Simulation summary

compound  space group  method  result
Be$_{11}$C$_{4}$N$_{2}$  R$\bar{3}$m, #166  r2SCAN+rVV10  rigidity modulus 81 GPa; Young's modulus E 213 GPa
MoNi$_{7}$  Fm$\bar{3}$m, #225  GGA-PBE  largest atom-resolved magnetic moment 0.74 Bohr magnetons; volume magnetization μ$_{0M}$ 0.21 T; unsigned degree of spin polarisation at E$_{F}$ 26 %; lowest energy among non-FM spin configurations, referenced to FM 20 meV per magnetic atom
NbI$_{2}$Br$_{2}$  Cm, #8  r2SCAN+rVV10  magnetization M 0.00 Bohr magnetons per atom
NaCuHfSe$_{3}$  Cmcm, #63  r2SCAN+rVV10  crystallographic density D$_{x}$ 6.52 g/cc; energy relative to the most stable decomposition products 13 meV per atom; cohesive energy 4.55 eV per atom
VMnNi$_{6}$  P4/mmm, #123  r2SCAN+rVV10  V/N 10.9 Å3/atom
Li$_{2}$BeOF$_{2}$  R3m, #160  PBE0  formation energy per atom -2.97 eV per atom
TmCrTeO$_{6}$  P$\bar{3}$1c, #163  r2SCAN+rVV10  rigidity modulus 89 GPa; Young's modulus E 227 GPa
Mn(BF$_{4}$)F  P4/n, #85  r2SCAN+U+rVV10  magnetization M 0.00 Bohr magnetons per atom
Pb$_{2}$YAgSe$_{4}$  C2/m, #12  r2SCAN meta-GGA  crystallographic density D$_{x}$ 7.11 g/cc; energy relative to the most stable decomposition products 31 meV per atom; cohesive energy 3.87 eV per atom
CsPO$_{3}$  Pnma, #62  r2SCAN meta-GGA  V/N 19.8 Å3/atom
LiWO$_{2}$  P$\bar{1}$, #2  r2SCAN meta-GGA  magnetization M 0.00 Bohr magnetons per atom
MnCrSbO6  P-421m  r2SCAN+U  crystallographic density D$_{x}$ 5.80 g/cc; energy relative to the most stable decomposition products 16 meV per atom; electronic density of states at the Fermi level N(E$_{F}$) 0.21 per eV per atom